Task: estimate the HSE06 (relaxed in HSE06) result for an interstitial N2 molecule in amorphous Ga-Zn oxide (Ga:Zn = 1:5) (at a site beside a void where it rests at charge 0 as an N2 molecule, with N bonded to Zn at 2.43 Å, and N bonded to no metal, Fermi level at the conduction band minimum, against N2 gas) (remark: a learned potential made the glass; not checked against measurements; without dispersion; one site in one model).
Answer: formation energy (charge 0) 1.46 eV

Q: What does r2SCAN-D4//ωB97X-D3(BJ) give for SF₃⁻ formation by electron attachment to gas-phase SF₄ with loss of a neutral fluorine atom (remark: not checked against measurements)?
A: The thermochemical threshold energy at 0 K is 1.27 eV.

Task: estimate the scalar-relativistic LDA result for a free pair of neutral fluorine and vanadium atoms (lowest electronic state found, relative to the separated-atom limit) (remark: not checked against measurements).
Answer: interaction energy (1.5 Å apart) -5.637 eV

Q: What does PBEsol ΔSCF on r2SCAN+rVV10 geometries give for an N atom (bonded to 3 C) of intact adsorbed NEt3 on Ru(0001) with one hcp-bound O atom per four top-layer Ru atoms (2×2 periodicity) (adsorbed at an areal density of 0.99/nm²) (remark: not checked against measurements)?
A: The core-level N 1s binding-energy shift (relative to N bonded to 3 C in gaseous NEt3, after adding the adsorbate-free surface's work function) is -0.25 eV.

Task: estimate the DD-r2SCAN result for the Ptᵢ defect in 4H-carborundum in P6₃mc (spin-polarized, total moment 0 μB at charge state +2 and 1 μB at charge state +1) (remark: from an extrapolated curve; such barriers missed their lab check, and real ones can be far lower).
Answer: classical capture barrier from the configuration-coordinate curves (hole capture at charge +1) 0.00 eV

Q: What does r2SCAN+rVV10 give for La-doped polar orthorhombic Hf₀.₅Zr₀.₅O₂ (Pca2₁) with La on 12.5% of cation sites and charge-compensating vacancies on 3.12% of O sites (zero external stress, single Hf₁₄Zr₁₄La₄O₆₂ SQS cell, concerted ferroelectric switching by O migration across the cation layers via Pbcm) (remark: includes an atom's hop to another site)?
A: The volume per cation site (at the transition state) is 34.57 Å³ and the calculated band gap (at the transition state) is 3.3 eV.

Q: What does ωB97M-V/SMD//B3LYP-D4 give for the aqueous cleavage of the Si-O bond of SiF3-OSiH3 (a cluster model of SiO2) by HF with H3PO4 (3 further explicit waters, etchant at 1 mol/L, its parts already together, associative path) (remark: this method missed its lab check)?
A: The electronic energy of the third intermediate relative to the separated reactants (adduct) is -75.1 kJ/mol, the electronic energy of the fourth transition state relative to the separated reactants (Si-O breaks and H transfer) is -39.6 kJ/mol and the electronic energy of the product complex relative to the separated reactants is -48.7 kJ/mol.

Task: estimate the optB88-vdW//rev-vdW-DF2 result for the H-transfer step from adsorbed CH₃CH₂CH₂CH₂ to the W(110) surface, CH₃CH₂CH₂CH₂* → CH₃CH₂CH₂CH* + H* (remark: not checked against measurements).
Answer: reaction energy (each species adsorbed separately) -0.49 eV